Task: estimate the r2SCAN+rVV10 result for Rb2BaNpS4 [P2/m].
Answer: VBM-referenced center of mass of the occupied Np 5f partial DOS -0.96 eV, S 3p PDOS per atom integrated over occupied states 5.0 and VBM-referenced center of mass of the occupied S 3p partial DOS -1.78 eV

Q: What does r2SCAN+rVV10 give for KTl2AgCl4 [Imma]?
A: The VBM-referenced center of mass of the occupied Ag 4d partial DOS is -1.75 eV, the Cl 3p PDOS per atom integrated over occupied states is 5.6 and the VBM-referenced center of mass of the occupied Cl 3p partial DOS is -2.37 eV.